HSE06 run on an O vacancy near the interface of amorphous Al2O3 on amorphous InGaZnO4, 5.1 Å into the amorphous InGaZnO4 from interface 1, at a site bonded to 2 Ga + 2 Zn (remark: one site in one model; one charge is only metastable; the glass itself may hold the carrier; includes a wider rearrangement of the stack; not converged with the cell's size; a lower structure may be missing; this method missed its lab check) finished: Fermi level above the amorphous InGaZnO4 VBM at which charge states +2 and 0 have equal formation energy = 3.24 eV, trap level (+2/0) below EC of a-InGaZnO4 = -0.62 eV, Fermi level above the amorphous Al2O3 VBM at which charge states +2 and 0 have equal formation energy = 2.80 eV, trap level (+2/0) below EC of a-Al2O3 = 2.63 eV
ωB97M-V//ωB97X-D3(BJ) run on dissociation of gaseous SnBr2⁺ into SnBr and Br⁺ (remark: not checked against measurements) finished: fragmentation energy at 0 K = 5.47 eV
PBE0-D3(BJ)//ωB97X-D3(BJ) run on the gas-phase ion-pair formation e⁻ + InMe2(SH) → InMe2⁺ + SH⁻ + e⁻ (remark: not checked against measurements) finished: thermochemical reaction threshold ΔE(0 K) = 6.98 eV
RPBE//rev-vdW-DF2 run on elementary step CHCCHCCH* + * → CHCCH* + CHC* on Mo(110) (remark: the barrier may be too low, as DFT didn't follow the whole path) finished: activation energy (Ea) relative to the adsorbed reactant state = 1.16 eV
r2SCAN run on low-density a-InGaZnO4 (ρ = 4.75 g/cm³), Ga atom (bonded to 4 O; 3.53 Å from the defect) at interstitial H (charge +1; as a hydroxyl; nearest metals In at 2.6 Å, In at 2.6 Å, Zn at 2.8 Å, In at 2.8 Å and Zn at 3.0 Å) (remark: such values missed their lab check; a learned potential made the glass; the sign means little, as η is near 1) finished: C_Q(⁷¹Ga) = -11.8 MHz, asymmetry parameter of the nuclear quadrupole interaction = 0.92
r2SCAN run on C in Fd-3m, No. 227, [111] tensile test at a constant confining pressure of 8 GPa, other stresses relaxed, stress and strain measured from the hydrostatically compressed state finished: interatomic distance for the most elongated C–C neighbor pair under 0% tensile strain = 1.532 Å, interatomic distance for the most elongated C–C neighbor pair under 1% tensile strain = 1.547 Å, interatomic distance for the most elongated C–C neighbor pair under 2.5% tensile strain = 1.570 Å, interatomic distance for the most elongated C–C neighbor pair under 5% tensile strain = 1.612 Å, interatomic distance for the most elongated C–C neighbor pair under 7.5% tensile strain = 1.658 Å, interatomic distance for the most elongated C–C neighbor pair under 10% tensile strain = 1.711 Å
PBE0-D3(BJ) run on gas-phase reaction InH2Et → InH3 + C2H4 (remark: not checked against measurements) finished: ΔH‡_298K for a single step = 141.5 kJ mol⁻¹, entropy of activation at 298 K and 1 bar (one step) = -19 J/(mol K)
r2SCAN+rVV10 run on SiH2 adsorbed on bare Rh(111), coverage 1.01 per nm², reacted: split into SiH (on Rh) and H (on Rh), 1 Si-H bond opened (remark: this method missed its lab check; other products may be lower) finished: reactive chemisorption energy, gas-phase reference (negative = exothermic) = -5.43 eV
r2SCAN run on Pt in Fm-3m, No. 225, one fluorine atom captured by a single vacancy, equilibrium vacancies, 1 bar F2, compound formation excluded (remark: not checked against measurements; run without spin, though r2SCAN would give the crystal moments) finished: base-10 logarithm of the solid solubility of fluorine at 100 °C in atoms per matrix atom = -7.0, base-10 logarithm of the solid solubility of fluorine at 400 °C in atoms per matrix atom = -5.3, base-10 logarithm of the solid solubility of fluorine at 800 °C in atoms per matrix atom = -4.4
r2SCAN run on baddeleyite-type HfO2, Os substitutional on Hf (OsHf), total spin moment of 2 μB in the +2 charge state and 3 μB in the +1 charge state (remark: a lower electronic state was found; the carrier changes its orbital on the way; such barriers missed their lab check, and real ones can be far lower) finished: non-radiative electron-capture barrier by Marcus theory, starting from charge state +2 = 1.05 eV
HSE06 on r2SCAN geometries run on indium zinc oxide (amorphous, 1 In per 2 Zn), H that isn't a hydroxyl's at an O vacancy holding one H (charge 0; with one electron trapped on metals) (remark: not checked against measurements; a learned potential made the glass; such forms are almost never the stable ones; most sites may ionize in a larger cell) finished: average isotropic ¹H hyperfine coupling constant over 5 sites = 12 MHz, lowest of 5 site values of the isotropic ¹H hyperfine parameter = 7 MHz, ¹H Fermi contact hyperfine coupling (highest of 5 sites) = 25 MHz, standard deviation (1σ) of the ¹H isotropic hyperfine coupling constant over 5 sites = 7.00 MHz
LAK on r2SCAN geometries run on Si3Ge:B (P-4m2, [B] = 3.8×10²⁰ cm⁻³, 3.12% of Ge sites), ordered alloy supercell, periodic charge-neutral doping, pristine r2SCAN lattice constants, SOC not included (remark: not checked against measurements) finished: hole Fermi energy Ev − EF of the undoped host at equal hole density in the rigid-band approximation = 0.182 eV, N(EF) of the undoped host with rigid bands at the same hole concentration = 3.4e+21 per eV per cm³
harmonic transition-state theory on rev-vdW-DF2 run on step in which adsorbed CH3C(C)C(CH)CH3 and adsorbed O react to give adsorbed CH3C(C)C(C)CH3 and adsorbed OH on Ru(0001) (remark: this method missed its lab check on barriers) finished: log10 of the forward rate constant in s⁻¹ at 200 °C, per site at unit coverages = -1.6, log10 of the forward rate constant in s⁻¹ at 300 °C, per site at unit coverages = 1.0, log10 of the forward rate constant in s⁻¹ at 400 °C, per site at unit coverages = 2.9, log10(k_rev/s⁻¹) at 300 °C, per site at unit coverages = 4.6
ωB97M-V//ωB97X-D3(BJ) run on gas-phase dissociative ionization e⁻ + FeCp(OH) → Fe(OH) + Cp⁺ + 2 e⁻ (remark: not checked against measurements; a ground state's spin is unsure) finished: thermochemical reaction threshold ΔE(0 K) = 12.05 eV
r2SCAN-D4//ωB97X-D3(BJ) run on gas-phase electron-impact dissociative ionization e + AlFCl2 → AlFCl⁺ + Cl + 2e (remark: not checked against measurements) finished: thermochemical reaction threshold ΔE(0 K) = 13.23 eV
r2SCAN+rVV10 run on OH-terminated α-cristobalite SiO2(101), 4.9 single SiOH/nm², reaction O-Zr(C5H5)(NMe2)2* + H → O-Zr(C5H5)(NMe2)* + HNMe2 (ligand's removal by a hydrogen atom; following O-H* + ZrCp(NMe2)3 → O-Zr(C5H5)(NMe2)2* + HNMe2; the grafted Zr is bonded to one O of the surface), 1.63 nm² simulation cell finished: transition-state interatomic distance of the H–N bond made in the reaction = 1.44 Å, d(Zr–N) at the TS (bond cleaved) = 2.20 Å, lower bound on the imaginary frequency of the transition state = 1028 cm-1
PBE0-D4//rev-vdW-DF2 run on solid Cu(tfac)2, molecular crystal, space group P-1, Z = 1 in the primitive cell (remark: the same calculation in rev-vdW-DF2 missed its lab check on differences between like compounds) finished: electronic energy change on sublimation (no vibrational terms) = 121.0 kJ mol⁻¹, sublimation enthalpy ΔH_sub at 298 K = 114.6 kJ mol⁻¹, dispersion component (D4) of the static energy of sublimation = 116.4 kJ mol⁻¹
PBE0-D3(BJ)//ωB97X-D3(BJ) run on the gas-phase dissociation OsOF4 → OsOF3 + F (remark: not checked against measurements) finished: bond dissociation energy (BDE) at 0 K = 3.65 eV
PBEsol run on tetragonal (P42/nmc) HfO2 with Ca on 6.25% of the cation sites and compensating vacancies on 3.12% of the O sites, clamped to the polar phase's (001) plane at -2% biaxial strain, in its own lowest orientation, one quasi-random Hf30Ca2O62 cell (remark: the same calculation in r2SCAN+rVV10 missed its lab check; the tetragonal cell is distorted, and is tetragonal only on average) finished: tr(ε^S)/3 (static, relative) = 25.9, out-of-plane static permittivity at fixed strain, fourfold axis in plane = 27.9, smallest principal static relative permittivity, strain-clamped = 24.0, intermediate principal low-frequency dielectric constant at constant strain, ionic plus electronic = 24.5, maximum principal static dielectric constant, strain-clamped = 29.0
PBEsol run on polar orthorhombic (space group No. 29) ZrO2 with Si on 3.12% of cation sites and uncompensated V_O on 3.12% of the O sublattice, stress-free, one SQS (Zr31SiO62), homogeneous switching, polar layers become spacers and spacers become polar (remark: not checked against measurements) finished: activation barrier for ferroelectric switching = 45.9 meV per formula unit, energy of the switched state relative to the initial state, with the dopant sites unchanged = 37.2 meV per formula unit, spontaneous polarization Ps (half the switched charge along c) = 50.1 μC cm⁻²
r2SCAN run on Si-I, B_i diffusion, path: the lowest for long-range travel, charge -1 (remark: this method missed its lab check) finished: activation volume for migration (positive when the barrier increases with pressure) = 5.5 Å^3, lowest slope of migration energy vs. tensile biaxial strain in the (001) plane among hop orientations = -192 meV/%, strain derivative of the migration barrier for biaxial strain in the (001) plane (tensile positive), maximum over orientations = 79 meV/%, lowest (signed) strain coefficient of the migration energy among orientations, under uniaxial tension along [110] = -99 meV/%, maximum strain derivative of the migration barrier over orientations, uniaxial stress along [110] (tensile strain positive) = 61 meV/%
PBEsol on r2SCAN+rVV10 geometries run on (0001)-oriented wurtzite Al0.67Sc0.33N between short-circuited hafnium-terminated HfN(111) electrodes, idealized single-domain stack with sharp interfaces, film of 8 cation planes with minority cations ordered in zigzag chains, its in-plane lattice imposed on HfN (NaCl prototype) (remark: the same calculation in r2SCAN+rVV10 missed its lab check; a band edge is near the Fermi level in r2SCAN+rVV10, so carriers may spill into the film; includes any change in the interface's bonding) finished: ΔΦB for electrons (P away from electrode − P toward electrode) = 0.40 eV
HSE06 run on single chlorine atom adsorbed on a suspended InSe monolayer finished: favored charge state with the Fermi energy at the gap centre = 1 e, largest stable q (signed) = 1 e, most negative stable charge state = -1 e
RPBE run on Bi2 cluster on Co(0001), lowest-energy structure found, unreacted with the surface (remark: the same calculation in r2SCAN+rVV10 missed its lab check) finished: energy gain per atom on clustering of isolated adatoms (positive if clustering is favorable) = 0.11 eV, energy cost of splitting off one atom as an isolated adatom = 0.21 eV, per-atom atomisation energy of the adsorbed cluster into gas-phase atoms, leaving the clean slab = 3.08 eV